## cesium hexachlorotellurate(IV) (Fm-3m, cubic), (111) facet, 11.6 Å film
PBE results
electron affinity: 3.4 eV

## Bi3SbS6, freestanding sheet
PBE results
remark: doubtful
electron affinity: 5.2 eV

## ordered Sn0.5Si0.5C(11-20) surface (R3m, rhombohedral), 10.0 Å film
PBE results
electron affinity: 4.6 eV

## corundum-type In2O3 (R-3c), (0001) surface, 7.3 Å film
HSE06@PBE results
electron affinity: 4.8 eV
experiment: In2O3 (Ia-3): electron affinity = 4.3 eV

## Lu4S5O(100) surface (C2, monoclinic), 4.9 Å film
PBEsol results
electron affinity: 3.3 eV

## SrCd2PSb(11-20) surface (P3m1, trigonal), 6.8 Å film
PBEsol results
electron affinity: 3.7 eV

## ordered InOCl0.5Br0.5 (Pmm2, orthorhombic), freestanding sheet, 1 layer
PBE+D3 results
remark: doubtful
electron affinity: 5.0 eV

## ScAlN2 (P3m1), (11-20) surface, 8.3 Å film
HSE06 results
electron affinity: 1.8 eV